lithium ozonide (100) surface in Imm2, #44, d_slab = 5.4 Å / r2SCAN+rVV10 / electron affinity 4.85 eV
TiPt2Cu intermetallic in I4/mmm, #139, (100) surface, d_slab = 7.8 Å / LDA / density of states within about 0.2 eV of the Fermi level 1.058 states/eV per atom